DFT results

baddeleyite (zirconia), vacancy on the oxygen sublattice (V_O), charge -1, spin 1/2, on the O site with 4 Zr at a mean 2.21 Å, about C1 symmetry, nucleus: Zr with 6 O at 2.10 to 2.29 Å, with the most spin by DFT-HSE06 (remark: hardly checked against measurements for such a metal; the orbital term is left out, and may be large; the isotropic part lacks core polarization) -> ⁹¹Zr dipolar hyperfine term T (A∥ = a_iso + 2T) -8.52 MHz
ordered Hf₀.₅Zr₀.₅O₂ [Pc], vacancy on the oxygen sublattice next to a hydrogen interstitial (V_O–Hᵢ), polar orthorhombic phase, Hf and Zr in alternate (001) planes, charge -2, spin 1/2, on the O site with 1 Hf and 2 Zr at a mean 2.11 Å, about C1 symmetry, nucleus: Zr with 1 H at 1.99 Å and 6 O at 2.12 to 2.48 Å, with the most spin by DD-PBE0 on HSE06 geometries (remark: hardly checked against measurements for such a metal; the orbital term is left out, and may be large; the isotropic part lacks core polarization) -> ⁹¹Zr dipolar hyperfine term T (A∥ = a_iso + 2T) -13.7 MHz